Computed values

[DFT-r2SCAN] Mn-Co compound Mn5Co (Cmmm): mean on-site interatomic force constant (IFC) for Mn = 106 N/m, mean on-site interatomic force constant (IFC) for Co = 126 N/m
[DFT-r2SCAN] Ga4CdP4S (R3m), evaluated at temperature T = 600 K: κ_L along a in a single 100 nm grain = 7.6 W m-1 K-1, lattice contribution to the thermal conductivity along b within one grain of size 100 nm = 7.6 W m-1 K-1, lattice thermal conductivity κ_L of an individual 100 nm crystallite along the c axis = 1.9 W m-1 K-1
[DFT-r2SCAN] Sc2Ba3H2O5 (I4/mmm): vibrational free energy F_vib at T = 50 K = 62 meV/atom, vibrational free energy F_vib at T = 100 K = 60 meV/atom, vibrational free energy F_vib at T = 200 K = 48 meV/atom, vibrational free energy F_vib at T = 298 K = 28 meV/atom, vibrational free energy F_vib at T = 600 K = -68 meV/atom, vibrational free energy F_vib at T = 1000 K = -252 meV/atom
[DFT-r2SCAN] Zr-Fe-Ir-Al compound ZrFeIrAl (F-43m): ω_LO,max = 311 1/cm